Calculated properties

| Crystal | Case | Theory | Remark | Total EI cross section (8 eV) [Å²] | Total EI cross section (10 eV) [Å²] | Total EI cross section (12 eV) [Å²] | Total EI cross section (15 eV) [Å²] | Total EI cross section (20 eV) [Å²] | Total EI cross section (30 eV) [Å²] |
|---|---|---|---|---|---|---|---|---|---|
| gaseous BCl2(NMe3) | name: dichloro(trimethylamine)boron | binary-encounter-Bethe (BEB) theory on Hartree-Fock orbitals with an ωB97M-V threshold | not checked against measurements | 0.416 | 0.826 | 1.32 | 3.00 | 6.87 | 12.7 |
| gaseous Zn(MeCp) | name: (methylcyclopentadienyl)zinc | binary-encounter-Bethe (BEB) theory on Hartree-Fock orbitals with an ωB97M-V threshold | not checked against measurements | 0.0573 | 1.04 | 2.15 | 3.67 | 6.88 | 11.6 |
| gaseous TiCp2Me | name: bis(cyclopentadienyl)(methyl)titanium | binary-encounter-Bethe (BEB) theory on Hartree-Fock orbitals with an ωB97M-V threshold | not checked against measurements; Hartree-Fock's electronic state may differ from DFT's | 0.584 | 1.65 | 3.48 | 6.21 | 12.1 | 20.7 |
| gaseous TiCpF2 | name: (cyclopentadienyl)difluorotitanium | binary-encounter-Bethe (BEB) theory on Hartree-Fock orbitals with an ωB97M-V threshold | not checked against measurements; Hartree-Fock's electronic state may differ from DFT's | 0.00464 | 0.455 | 1.14 | 2.08 | 4.69 | 9.30 |
| gaseous InCl2(NMe3) | name: dichloro(trimethylamine)indium | binary-encounter-Bethe (BEB) theory on Hartree-Fock orbitals with an ωB97M-V threshold | not checked against measurements | 0.0386 | 0.350 | 0.797 | 2.92 | 7.20 | 13.4 |
| gaseous MoCpH | name: (cyclopentadienyl)hydridomolybdenum | binary-encounter-Bethe (BEB) theory on Hartree-Fock orbitals with an ωB97M-V threshold | not checked against measurements; Hartree-Fock's electronic state may differ from DFT's; a ground state's spin is unsure | 0.195 | 0.768 | 2.11 | 4.10 | 7.58 | 12.4 |
| gaseous Ir(Me-amd)2 | name: bis(N,N'-dimethylacetamidinato)iridium | binary-encounter-Bethe (BEB) theory on Hartree-Fock orbitals with an ωB97M-V threshold | not checked against measurements; Hartree-Fock's electronic state may differ from DFT's | 0.618 | 1.99 | 3.70 | 6.84 | 14.0 | 24.8 |
| gaseous SiMe2(NEtMe) | name: (ethylmethylamido)dimethylsilicon | binary-encounter-Bethe (BEB) theory on Hartree-Fock orbitals with an ωB97M-V threshold | not checked against measurements | 0.399 | 0.850 | 1.42 | 2.90 | 7.18 | 13.5 |
| gaseous Ta(OEt) | name: ethoxotantalum | binary-encounter-Bethe (BEB) theory on Hartree-Fock orbitals with an ωB97M-V threshold | not checked against measurements; Hartree-Fock's electronic state may differ from DFT's | 0.451 | 1.60 | 2.67 | 4.14 | 6.62 | 9.89 |
| gaseous GaMe2(OH2) | name: aquadimethylgallium | binary-encounter-Bethe (BEB) theory on Hartree-Fock orbitals with an ωB97M-V threshold | not checked against measurements | 0.411 | 0.881 | 1.48 | 2.55 | 5.10 | 8.61 |
| gaseous ZrBr3 | name: zirconium tribromide | binary-encounter-Bethe (BEB) theory on Hartree-Fock orbitals with an ωB97M-V threshold | not checked against measurements; Hartree-Fock's electronic state may differ from DFT's | 0.00795 | 0.241 | 0.522 | 3.25 | 7.51 | 12.2 |
| gaseous TaI2 | name: tantalum diiodide | binary-encounter-Bethe (BEB) theory on Hartree-Fock orbitals with an ωB97M-V threshold | not checked against measurements; Hartree-Fock's electronic state may differ from DFT's; a ground state's spin is unsure | 0.135 | 0.891 | 2.65 | 6.05 | 10.2 | 14.5 |